{"formula": "the gas-phase ligand exchange Mo(CH2CHCH2)Cp(CO)2 + SiH2Cl2 → MoCpCl(CO)2 + SiH2ClCH2CHCH2", "xc": "transition-state theory with Eckart tunneling on r²SCAN-D4//ωB97X-D3(BJ)", "remark": "not checked against measurements; part of the path wasn't followed, so the barrier may be higher", "log10 of the high-pressure-limit rate constant (cm³ molecule⁻¹ s⁻¹) at 100 °C": -36.1, "log10 of the high-pressure-limit rate constant (cm³ molecule⁻¹ s⁻¹) at 200 °C": -31.7, "log10 of the high-pressure-limit rate constant (cm³ molecule⁻¹ s⁻¹) at 300 °C": -28.9, "log10 of the high-pressure-limit rate constant (cm³ molecule⁻¹ s⁻¹) at 400 °C": -26.8}
{"formula": "gas-phase proton-transfer reaction CrO2Cl2 + HCOOH → CrO2(HCOO)Cl + HCl", "xc": "transition-state theory with Eckart tunneling on r²SCAN-D4//ωB97X-D3(BJ)", "remark": "the same calculation in ωB97M-V missed its lab check on rates", "log10 of the high-pressure-limit rate constant (cm³ molecule⁻¹ s⁻¹) at 100 °C": -21.7, "log10 of the high-pressure-limit rate constant (cm³ molecule⁻¹ s⁻¹) at 200 °C": -20.2, "log10 of the high-pressure-limit rate constant (cm³ molecule⁻¹ s⁻¹) at 300 °C": -19.2, "log10 of the high-pressure-limit rate constant (cm³ molecule⁻¹ s⁻¹) at 400 °C": -18.5}
{"formula": "oxidative addition reaction MoCl4 + CH3OH → MoH(CH3O)Cl4 in the gas phase", "xc": "transition-state theory with Eckart tunneling on PW6B95-D3(BJ)//ωB97X-D3(BJ)", "remark": "the same calculation in ωB97M-V missed its lab check on rates; needs a change of spin, so may be far slower; may be far slower at low pressure; a path in another spin may be far faster", "singlet-channel log₁₀[k_∞(100 °C)/(cm³ molecule⁻¹ s⁻¹)]": -41.9, "singlet-channel log₁₀[k_∞(200 °C)/(cm³ molecule⁻¹ s⁻¹)]": -36.1, "singlet-channel log₁₀[k_∞(300 °C)/(cm³ molecule⁻¹ s⁻¹)]": -32.3, "singlet-channel log₁₀[k_∞(400 °C)/(cm³ molecule⁻¹ s⁻¹)]": -29.5}
{"formula": "gas-phase reaction C6H5NH2 + Si(NH2)4 → NH3 + Si(NH2)3(NHC6H5)", "case": "second reactant: a molecular model of an amino group; surface modeled: silicon nitride", "xc": "transition-state theory with Eckart tunneling on PBE0-D3(BJ)//ωB97X-D3(BJ)", "remark": "not checked against measurements", "log10 of the high-pressure-limit rate constant (cm³ molecule⁻¹ s⁻¹) at 100 °C": -29.4, "log10 of the high-pressure-limit rate constant (cm³ molecule⁻¹ s⁻¹) at 200 °C": -26.5, "log10 of the high-pressure-limit rate constant (cm³ molecule⁻¹ s⁻¹) at 300 °C": -24.6, "log10 of the high-pressure-limit rate constant (cm³ molecule⁻¹ s⁻¹) at 400 °C": -23.2}
{"formula": "the gas-phase reaction HfI4 + cyclo[OSiH2OSiH2] → Hf(OSiH2OSiH2I)I3", "case": "second reactant: a molecular model of a siloxane ring of two Si; surface modeled: silica", "xc": "transition-state theory with Eckart tunneling on ωB97M-V//ωB97X-D3(BJ)", "remark": "not checked against measurements; overstated, as the saddle lies below the reactants", "log10 of the high-pressure-limit rate constant (cm³ molecule⁻¹ s⁻¹) at 100 °C": -9.6, "log10 of the high-pressure-limit rate constant (cm³ molecule⁻¹ s⁻¹) at 200 °C": -9.9, "log10 of the high-pressure-limit rate constant (cm³ molecule⁻¹ s⁻¹) at 300 °C": -10.4, "log10 of the high-pressure-limit rate constant (cm³ molecule⁻¹ s⁻¹) at 400 °C": -10.9}
{"formula": "oxidative addition reaction Co(CO)2(NO) + CH3CH2I → Co(C2H5)I(CO)2(NO) in the gas phase", "xc": "transition-state theory with Eckart tunneling on PBE0-D3(BJ)//ωB97X-D3(BJ)", "remark": "the same calculation in ωB97M-V missed its lab check on rates; spin-contaminated; may be far slower at low pressure; backside and radical paths weren't searched", "log10 of the high-pressure-limit rate constant (cm³ molecule⁻¹ s⁻¹) at 100 °C": -23.2, "log10 of the high-pressure-limit rate constant (cm³ molecule⁻¹ s⁻¹) at 200 °C": -21.5, "log10 of the high-pressure-limit rate constant (cm³ molecule⁻¹ s⁻¹) at 300 °C": -20.4, "log10 of the high-pressure-limit rate constant (cm³ molecule⁻¹ s⁻¹) at 400 °C": -19.5}
{"formula": "gas-phase reaction Si(CH3)3(OCH3) + cyclo[OSiH2OSiH2OSiH2OSiH2] → Si(CH3)3(OSiH2OSiH2OSiH2OSiH2OCH3)", "case": "second reactant: a molecular model of a siloxane ring of four Si; surface modeled: silica", "xc": "transition-state theory with Eckart tunneling on r²SCAN-D4//ωB97X-D3(BJ)", "remark": "not checked against measurements", "log10 of the high-pressure-limit rate constant (cm³ molecule⁻¹ s⁻¹) at 100 °C": -32.4, "log10 of the high-pressure-limit rate constant (cm³ molecule⁻¹ s⁻¹) at 200 °C": -29.2, "log10 of the high-pressure-limit rate constant (cm³ molecule⁻¹ s⁻¹) at 300 °C": -27.1, "log10 of the high-pressure-limit rate constant (cm³ molecule⁻¹ s⁻¹) at 400 °C": -25.5}
{"formula": "oxidative addition reaction RhCl(PF3) + H2O → RhH(OH)Cl(PF3) in the gas phase", "xc": "transition-state theory with Eckart tunneling on PBE0-D3(BJ)//ωB97X-D3(BJ)", "remark": "the same calculation in ωB97M-V missed its lab check on rates; needs a change of spin, so may be far slower; may be far slower at low pressure", "singlet-channel log₁₀[k_∞(100 °C)/(cm³ molecule⁻¹ s⁻¹)]": -17.3, "singlet-channel log₁₀[k_∞(200 °C)/(cm³ molecule⁻¹ s⁻¹)]": -16.6, "singlet-channel log₁₀[k_∞(300 °C)/(cm³ molecule⁻¹ s⁻¹)]": -16.0, "singlet-channel log₁₀[k_∞(400 °C)/(cm³ molecule⁻¹ s⁻¹)]": -15.6}
{"formula": "gas-phase abstraction Mo(N(CH3)2)4 + H → Mo(CH3NCH2)(N(CH3)2)3 + H2", "xc": "transition-state theory with Eckart tunneling on ωB97M-V//ωB97X-D3(BJ)", "remark": "not checked against measurements; in ωB97M-V at 300 °C it's limited by collisions, so only an upper bound; part of the path wasn't followed, so the barrier may be higher; overstated, as the saddle lies below the reactants", "log10 of the high-pressure-limit rate constant (cm³ molecule⁻¹ s⁻¹) at 100 °C": -8.7, "log10 of the high-pressure-limit rate constant (cm³ molecule⁻¹ s⁻¹) at 200 °C": -8.6, "log10 of the high-pressure-limit rate constant (cm³ molecule⁻¹ s⁻¹) at 300 °C": -8.6, "log10 of the high-pressure-limit rate constant (cm³ molecule⁻¹ s⁻¹) at 400 °C": -8.6}
{"formula": "gas-phase reaction Hf(N(CH3)2)4 + cyclo[NHSiH2NHSiH2] → Hf(cyclo[NSiH2NHSiH2])(N(CH3)2)3 + HN(CH3)2", "case": "second reactant: a molecular model of a silazane ring of two Si; surface modeled: silicon nitride", "xc": "transition-state theory with Eckart tunneling on r²SCAN-D4//ωB97X-D3(BJ)", "remark": "not checked against measurements; a structure keeps a stray imaginary mode; overstated, as the saddle lies below the reactants", "log10 of the high-pressure-limit rate constant (cm³ molecule⁻¹ s⁻¹) at 100 °C": -14.5, "log10 of the high-pressure-limit rate constant (cm³ molecule⁻¹ s⁻¹) at 200 °C": -14.8, "log10 of the high-pressure-limit rate constant (cm³ molecule⁻¹ s⁻¹) at 300 °C": -14.8, "log10 of the high-pressure-limit rate constant (cm³ molecule⁻¹ s⁻¹) at 400 °C": -14.9}
{"formula": "gas-phase abstraction Si(CH3)3(N(CH3)2) + H → Si(CH3)3(N(CH2)(CH3)) + H2", "xc": "transition-state theory with Eckart tunneling on PW6B95-D3(BJ)//ωB97X-D3(BJ)", "log10 of the high-pressure-limit rate constant (cm³ molecule⁻¹ s⁻¹) at 100 °C": -11.0, "log10 of the high-pressure-limit rate constant (cm³ molecule⁻¹ s⁻¹) at 200 °C": -10.9, "log10 of the high-pressure-limit rate constant (cm³ molecule⁻¹ s⁻¹) at 300 °C": -10.8, "log10 of the high-pressure-limit rate constant (cm³ molecule⁻¹ s⁻¹) at 400 °C": -10.8}
{"formula": "oxidative addition reaction Rh(CH2CHCH2)(CO) + H2O → RhH(CH2CHCH2)(OH)(CO) in the gas phase", "xc": "transition-state theory with Eckart tunneling on ωB97M-V//ωB97X-D3(BJ)", "remark": "this method missed its lab check on rates; may be far slower at low pressure", "log10 of the high-pressure-limit rate constant (cm³ molecule⁻¹ s⁻¹) at 100 °C": -21.0, "log10 of the high-pressure-limit rate constant (cm³ molecule⁻¹ s⁻¹) at 200 °C": -19.5, "log10 of the high-pressure-limit rate constant (cm³ molecule⁻¹ s⁻¹) at 300 °C": -18.5, "log10 of the high-pressure-limit rate constant (cm³ molecule⁻¹ s⁻¹) at 400 °C": -17.7}
{"formula": "gas-phase abstraction Si(CH3)3(N(CH3)2) + H → Si(CH2)(CH3)2(N(CH3)2) + H2", "xc": "transition-state theory with Eckart tunneling on ωB97M-V//ωB97X-D3(BJ)", "log10 of the high-pressure-limit rate constant (cm³ molecule⁻¹ s⁻¹) at 100 °C": -15.7, "log10 of the high-pressure-limit rate constant (cm³ molecule⁻¹ s⁻¹) at 200 °C": -14.8, "log10 of the high-pressure-limit rate constant (cm³ molecule⁻¹ s⁻¹) at 300 °C": -14.1, "log10 of the high-pressure-limit rate constant (cm³ molecule⁻¹ s⁻¹) at 400 °C": -13.6}
{"formula": "bimolecular gas-phase abstraction step CH3 + AlH(CH3)2 → CH4 + Al(CH3)2", "xc": "transition-state theory with Eckart tunneling on PW6B95-D3(BJ)//ωB97X-D3(BJ)", "log10 of the high-pressure-limit rate constant (cm³ molecule⁻¹ s⁻¹) at 100 °C": -13.4, "log10 of the high-pressure-limit rate constant (cm³ molecule⁻¹ s⁻¹) at 200 °C": -13.4, "log10 of the high-pressure-limit rate constant (cm³ molecule⁻¹ s⁻¹) at 300 °C": -13.3, "log10 of the high-pressure-limit rate constant (cm³ molecule⁻¹ s⁻¹) at 400 °C": -13.2}
{"formula": "gas-phase reaction Mo(cyclo[CH2CHCHCHCHCHCH])(CO)2 + Si(OH)2(OSiH3)2 → MoH(cyclo[CH2CHCHCHCHCHCH])(OSi(OH)(OSiH3)2)(CO)2", "case": "second reactant: a molecular model of a geminal silanol; surface modeled: silica", "xc": "transition-state theory with Eckart tunneling on PW6B95-D3(BJ)//ωB97X-D3(BJ)", "remark": "not checked against measurements; overstated, as the saddle lies below the reactants", "log10 of the high-pressure-limit rate constant (cm³ molecule⁻¹ s⁻¹) at 100 °C": -16.5, "log10 of the high-pressure-limit rate constant (cm³ molecule⁻¹ s⁻¹) at 200 °C": -16.6, "log10 of the high-pressure-limit rate constant (cm³ molecule⁻¹ s⁻¹) at 300 °C": -16.7, "log10 of the high-pressure-limit rate constant (cm³ molecule⁻¹ s⁻¹) at 400 °C": -16.7}
{"formula": "gas-phase conversion of Al(CH3)2Cl to Al(SiCl3)(CH3)Cl via silylation by SiHCl3 with release of CH4", "xc": "transition-state theory with Eckart tunneling on r²SCAN-D4//ωB97X-D3(BJ)", "remark": "not checked against measurements", "log10 of the high-pressure-limit rate constant (cm³ molecule⁻¹ s⁻¹) at 100 °C": -29.8, "log10 of the high-pressure-limit rate constant (cm³ molecule⁻¹ s⁻¹) at 200 °C": -26.7, "log10 of the high-pressure-limit rate constant (cm³ molecule⁻¹ s⁻¹) at 300 °C": -24.7, "log10 of the high-pressure-limit rate constant (cm³ molecule⁻¹ s⁻¹) at 400 °C": -23.2}
{"formula": "gas-phase protolysis MoO2Cl2 + (CH3)2NNH2 → MoO2(CH3N(CH3)NH)Cl + HCl", "xc": "transition-state theory with Eckart tunneling on PW6B95-D3(BJ)//ωB97X-D3(BJ)", "remark": "the same calculation in ωB97M-V missed its lab check on rates", "log10 of the high-pressure-limit rate constant (cm³ molecule⁻¹ s⁻¹) at 100 °C": -18.0, "log10 of the high-pressure-limit rate constant (cm³ molecule⁻¹ s⁻¹) at 200 °C": -17.5, "log10 of the high-pressure-limit rate constant (cm³ molecule⁻¹ s⁻¹) at 300 °C": -17.1, "log10 of the high-pressure-limit rate constant (cm³ molecule⁻¹ s⁻¹) at 400 °C": -16.8}
{"formula": "gas-phase reaction WCl5 + Si(OCH3)(OSiH3)3 → W(CH3O)Cl4 + SiCl(OSiH3)3", "case": "second reactant: a molecular model of a methoxy group; surface modeled: silica", "xc": "transition-state theory with Eckart tunneling on PW6B95-D3(BJ)//ωB97X-D3(BJ)", "remark": "not checked against measurements; strong spin-orbit coupling is left out", "log10 of the high-pressure-limit rate constant (cm³ molecule⁻¹ s⁻¹) at 100 °C": -20.4, "log10 of the high-pressure-limit rate constant (cm³ molecule⁻¹ s⁻¹) at 200 °C": -19.8, "log10 of the high-pressure-limit rate constant (cm³ molecule⁻¹ s⁻¹) at 300 °C": -19.3, "log10 of the high-pressure-limit rate constant (cm³ molecule⁻¹ s⁻¹) at 400 °C": -19.0}
{"formula": "gas-phase reaction HfCpCl3 + SiH(OSiH3)3 → Hf(Si(OSiH3)3)Cl3 + CpH", "case": "second reactant: a molecular model of a hydride; surface modeled: silica", "xc": "transition-state theory with Eckart tunneling on ωB97M-V//ωB97X-D3(BJ)", "remark": "not checked against measurements; another of the model's groups binds in the highest saddle, which may lie too low", "log10 of the high-pressure-limit rate constant (cm³ molecule⁻¹ s⁻¹) at 100 °C": -49.9, "log10 of the high-pressure-limit rate constant (cm³ molecule⁻¹ s⁻¹) at 200 °C": -42.9, "log10 of the high-pressure-limit rate constant (cm³ molecule⁻¹ s⁻¹) at 300 °C": -38.3, "log10 of the high-pressure-limit rate constant (cm³ molecule⁻¹ s⁻¹) at 400 °C": -35.0}
{"formula": "formation of Mo(CH3O)(OH)Cl3 from MoOCl3 and CH3OH via gas-phase addition", "xc": "transition-state theory with Eckart tunneling on PBE0-D3(BJ)//ωB97X-D3(BJ)", "remark": "not checked against measurements; may be far slower at low pressure", "log10 of the high-pressure-limit rate constant (cm³ molecule⁻¹ s⁻¹) at 100 °C": -22.4, "log10 of the high-pressure-limit rate constant (cm³ molecule⁻¹ s⁻¹) at 200 °C": -21.0, "log10 of the high-pressure-limit rate constant (cm³ molecule⁻¹ s⁻¹) at 300 °C": -20.0, "log10 of the high-pressure-limit rate constant (cm³ molecule⁻¹ s⁻¹) at 400 °C": -19.2}
{"formula": "the gas-phase reaction Ru(EtCp)(dmpd) + Si(OH)4 → Ru(OSi(OH)3)(dmpd) + EtCpH", "case": "second reactant: a molecular model of a silanol, in a model with no Si-H; surface modeled: silica; EtCpH: 1-ethylcyclopentadiene, dmpd: 2,4-dimethylpentadienyl", "xc": "transition-state theory with Eckart tunneling on PBE0-D3(BJ)//ωB97X-D3(BJ)", "remark": "not checked against measurements; part of the path wasn't followed, so the barrier may be higher", "log10 of the high-pressure-limit rate constant (cm³ molecule⁻¹ s⁻¹) at 100 °C": -35.6, "log10 of the high-pressure-limit rate constant (cm³ molecule⁻¹ s⁻¹) at 200 °C": -31.3, "log10 of the high-pressure-limit rate constant (cm³ molecule⁻¹ s⁻¹) at 300 °C": -28.6, "log10 of the high-pressure-limit rate constant (cm³ molecule⁻¹ s⁻¹) at 400 °C": -26.7}
{"formula": "gas-phase ligand exchange Pt(MeCp)(CH3)3 + AlH3 → PtH(CH3)3 + AlH2(MeCp)", "xc": "transition-state theory with Eckart tunneling on ωB97M-V//ωB97X-D3(BJ)", "remark": "not checked against measurements; the pair may be trapped as a complex", "log10 of the high-pressure-limit rate constant (cm³ molecule⁻¹ s⁻¹) at 100 °C": -19.3, "log10 of the high-pressure-limit rate constant (cm³ molecule⁻¹ s⁻¹) at 200 °C": -16.7, "log10 of the high-pressure-limit rate constant (cm³ molecule⁻¹ s⁻¹) at 300 °C": -15.6, "log10 of the high-pressure-limit rate constant (cm³ molecule⁻¹ s⁻¹) at 400 °C": -15.2}
{"formula": "gas-phase reaction Si(CH3)3(OCH3) + Si(OOH)(OSiH3)3 → Si(CH3)3(OOSi(OSiH3)3) + CH3OH", "case": "second reactant: a molecular model of a hydroperoxide; surface modeled: silica", "xc": "transition-state theory with Eckart tunneling on PBE0-D3(BJ)//ωB97X-D3(BJ)", "remark": "not checked against measurements", "log10 of the high-pressure-limit rate constant (cm³ molecule⁻¹ s⁻¹) at 100 °C": -30.0, "log10 of the high-pressure-limit rate constant (cm³ molecule⁻¹ s⁻¹) at 200 °C": -27.4, "log10 of the high-pressure-limit rate constant (cm³ molecule⁻¹ s⁻¹) at 300 °C": -25.7, "log10 of the high-pressure-limit rate constant (cm³ molecule⁻¹ s⁻¹) at 400 °C": -24.5}
{"formula": "the gas-phase ligand exchange WF6 + SiH2Cl2 → WHF5 + SiHCl2F", "xc": "transition-state theory with Eckart tunneling on PBE0-D3(BJ)//ωB97X-D3(BJ)", "remark": "not checked against measurements", "log10 of the high-pressure-limit rate constant (cm³ molecule⁻¹ s⁻¹) at 100 °C": -28.8, "log10 of the high-pressure-limit rate constant (cm³ molecule⁻¹ s⁻¹) at 200 °C": -25.8, "log10 of the high-pressure-limit rate constant (cm³ molecule⁻¹ s⁻¹) at 300 °C": -23.9, "log10 of the high-pressure-limit rate constant (cm³ molecule⁻¹ s⁻¹) at 400 °C": -22.5}